{"formula": "rhombohedral ordered Cs1.5Li1.5Bi", "sg": "R-3m, no. 166", "xc": "r2SCAN+D3(BJ)-ATM", "hole mass (harmonic mean over directions) [m_e]": 1.235}